Within r2SCAN, CsSrI₃ (cesium strontium iodide) in Pnma, no. 62 is found to have a ΔEf of -1.89 eV atom⁻¹.